Computed values

| compound | case | method | remark | result |
|---|---|---|---|---|
| polar orthorhombic Hf₀.₅Zr₀.₅O₂ (space group 29) with cation-site Pr at 6.25% and compensating O vacancies on 1.56% of the O sublattice | zero stress, single Hf₁₅Zr₁₅Pr₂O₆₃ SQS, single domain, axis 1 ∥ long axis, axis 3 ∥ P (fluorite reference) | DFT-PBEsol | not checked against measurements | e33 piezoelectric coefficient -1.51 C/m2; e31 piezoelectric coefficient -1.45 C/m2; e32 piezoelectric coefficient -1.63 C/m2; e15 piezoelectric coefficient -0.25 C/m2; e24 piezoelectric coefficient 0.68 C/m2 |
| Ca/Ta co-substituted Pca2₁ ZrO₂ (Ca on 6.25% of cation sites, Ta on 12.5% of cation sites) | zero stress, single Zr₂₆Ta₄Ca₂O₆₄ SQS, single domain, axis 1 ∥ long axis, axis 3 ∥ P (fluorite reference) | DFT-PBEsol | not checked against measurements | e33 piezoelectric coefficient -1.30 C/m2; e31 piezoelectric coefficient -1.57 C/m2; e32 piezoelectric coefficient -1.66 C/m2; e15 piezoelectric coefficient -0.14 C/m2; e24 piezoelectric coefficient 1.02 C/m2 |
| polar orthorhombic HfO₂ (space group 29) with cation-site Na at 6.25% and compensating O vacancies on 4.69% of the O sublattice | zero stress, single Hf₃₀Na₂O₆₁ SQS, single domain, axis 1 ∥ long axis, axis 3 ∥ P (fluorite reference) | DFT-HSE06 | not checked against measurements; the polar phase is strongly distorted; functionals disagree widely | e33 piezoelectric coefficient 0.00 C/m2 |
| polar orthorhombic Hf₀.₂₅Zr₀.₇₅O₂ (space group 29) with cation-site La at 12.5% and compensating O vacancies on 3.12% of the O sublattice | zero stress, single Zr₂₁Hf₇La₄O₆₂ SQS, single domain, axis 1 ∥ long axis, axis 3 ∥ P (fluorite reference) | DFT-r2SCAN | not checked against measurements; the polar phase is strongly distorted | e33 piezoelectric coefficient -0.56 C/m2; e31 piezoelectric coefficient -0.62 C/m2; e32 piezoelectric coefficient -0.84 C/m2; e15 piezoelectric coefficient 0.01 C/m2; e24 piezoelectric coefficient 0.63 C/m2 |
| Al/V co-substituted Pca2₁ Hf₀.₅Zr₀.₅O₂ (Al on 9.38% of cation sites, V on 9.38% of cation sites) | zero stress, single Hf₁₃Zr₁₃Al₃V₃O₆₄ SQS, single domain, axis 1 ∥ long axis, axis 3 ∥ P (fluorite reference) | r2SCAN+rVV10 | not checked against measurements; functionals disagree widely | e33 piezoelectric coefficient -1.68 C/m2 |
| polar orthorhombic (Pca21) ZrO2 with Si on 3.12% of the cation sites and Sn on 3.12% of the cation sites | stress-free, one quasi-random Zr30SiSnO64 cell, single domain, axis 1 the long one and 3 along the polarization as counted from fluorite | r2SCAN+rVV10 | not checked against measurements | e33 piezoelectric coefficient -2.15 C/m2; e31 piezoelectric coefficient -2.48 C/m2; e32 piezoelectric coefficient -2.29 C/m2; e15 piezoelectric coefficient -0.42 C/m2; e24 piezoelectric coefficient 0.92 C/m2 |
| polar orthorhombic ZrO₂ (space group 29) with cation-site Nd at 6.25% and compensating O vacancies on 1.56% of the O sublattice | (111)-oriented film, ε = +2% (biaxial), one Zr₃₀Nd₂O₆₃ special quasirandom structure, monodomain, x1 along the long cell axis, x3 along P referenced to fluorite | DFT-PBEsol | not checked against measurements | e33 piezoelectric coefficient -1.71 C/m2; e31 piezoelectric coefficient -2.43 C/m2; e32 piezoelectric coefficient -2.28 C/m2; e15 piezoelectric coefficient -0.39 C/m2; e24 piezoelectric coefficient 0.79 C/m2 |
| polar orthorhombic ZrO₂ doped with 3.12% Sr (cation-site basis) with both compensating (1.56%) and uncompensated (3.12%) vacancies on the O sites | zero stress, single Zr₃₁SrO₆₁ SQS, single domain, axis 1 ∥ long axis, axis 3 ∥ P (fluorite reference) | DFT-r2SCAN | not checked against measurements | e33 piezoelectric coefficient -1.61 C/m2; e31 piezoelectric coefficient -1.38 C/m2; e32 piezoelectric coefficient -1.71 C/m2; e15 piezoelectric coefficient -0.21 C/m2; e24 piezoelectric coefficient 0.66 C/m2 |
| polar orthorhombic (Pca21) HfO2 with Sc on 12.5% of the cation sites and compensating vacancies on 3.12% of the O sites | (001) film at 0% biaxial strain, one quasi-random Hf28Sc4O62 cell, single domain, axis 1 the long one and 3 along the polarization as counted from fluorite | DFT (LDA) | not checked against measurements | e33 piezoelectric coefficient -0.95 C/m2; e31 piezoelectric coefficient -0.38 C/m2; e32 piezoelectric coefficient -0.94 C/m2; e15 piezoelectric coefficient 0.06 C/m2; e24 piezoelectric coefficient 0.66 C/m2 |
| polar o-phase HfO₂ (Pca21, No. 29) with Se at an anion-site fraction of 1.56% | at zero stress, Hf₃₂O₆₃Se supercell without domain walls, tensor axes: 1 long axis, 3 along P (P = 0 in fluorite) | DFT-HSE06 | not checked against measurements | e33 piezoelectric coefficient -1.39 C/m2; e31 piezoelectric coefficient -1.91 C/m2; e32 piezoelectric coefficient -1.48 C/m2; e15 piezoelectric coefficient -0.33 C/m2; e24 piezoelectric coefficient 0.57 C/m2 |
| polar orthorhombic (Pca21) ZrO2 with Al on 12.5% of the cation sites and compensating vacancies on 3.12% of the O sites, with the dopants filling adjacent cation planes in turn, normal to the polar phase's c axis | stress-free, Zr28Al4O62 cell, single domain, axis 1 the long one and 3 along the polarization as counted from fluorite | DFT-r2SCAN | not checked against measurements; the polar phase is strongly distorted | e33 piezoelectric coefficient -0.94 C/m2; e31 piezoelectric coefficient -1.69 C/m2; e32 piezoelectric coefficient -1.51 C/m2; e15 piezoelectric coefficient -0.16 C/m2; e24 piezoelectric coefficient 0.96 C/m2 |
| polar orthorhombic (Pca21) HfO2 with La on 6.25% of the cation sites and compensating vacancies on 1.56% of the O sites | (111) film at +3% biaxial strain, one quasi-random Hf30La2O63 cell, single domain, axis 1 the long one and 3 along the polarization as counted from fluorite | DFT (LDA) | not checked against measurements | e33 piezoelectric coefficient -2.02 C/m2; e31 piezoelectric coefficient -3.42 C/m2; e32 piezoelectric coefficient -2.54 C/m2; e15 piezoelectric coefficient -0.51 C/m2; e24 piezoelectric coefficient 0.72 C/m2 |
| Ca and Ti co-doped wurtzite GaN (8.33% and 8.33% of cation sites, respectively) | (0001) film, 0% epitaxial strain, one Ga₄₀Ca₄Ti₄N₄₈ SQS supercell, single-domain state | r2SCAN+rVV10 | not checked against measurements | e33 piezoelectric coefficient 1.14 C/m2; e31 piezoelectric coefficient -0.35 C/m2; e15 piezoelectric coefficient -0.30 C/m2; effective thin-film piezoelectric coefficient e31,f -0.75 C/m2 |
| polar orthorhombic (Pca21) HfO2 with La on 12.5% of the cation sites and compensating vacancies on 3.12% of the O sites, with the dopants filling adjacent cation planes in turn, normal to the polar phase's c axis | stress-free, Hf28La4O62 cell, single domain, axis 1 the long one and 3 along the polarization as counted from fluorite | r2SCAN+rVV10 | not checked against measurements; the polar phase is strongly distorted | e33 piezoelectric coefficient -0.97 C/m2; e31 piezoelectric coefficient -0.52 C/m2; e32 piezoelectric coefficient -0.83 C/m2; e15 piezoelectric coefficient -0.02 C/m2; e24 piezoelectric coefficient 0.44 C/m2 |
| Sr and Hf co-doped wurtzite GaN (8.33% and 8.33% of cation sites, respectively) | zero stress, one Ga₄₀Sr₄Hf₄N₄₈ special quasirandom structure (SQS), single-domain | DFT-r2SCAN | not checked against measurements | e33 piezoelectric coefficient 0.85 C/m2; e31 piezoelectric coefficient -0.39 C/m2; e15 piezoelectric coefficient -0.30 C/m2; effective thin-film piezoelectric coefficient e31,f -0.69 C/m2 |
| polar orthorhombic (Pca21) Hf0.25Zr0.75O2 with Gd on 6.25% of the cation sites and compensating vacancies on 1.56% of the O sites | stress-free, one quasi-random Zr23Hf7Gd2O63 cell, single domain, axis 1 the long one and 3 along the polarization as counted from fluorite | DFT-PBEsol | not checked against measurements | e33 piezoelectric coefficient -1.45 C/m2; e31 piezoelectric coefficient -1.27 C/m2; e32 piezoelectric coefficient -1.64 C/m2; e15 piezoelectric coefficient -0.19 C/m2; e24 piezoelectric coefficient 0.71 C/m2 |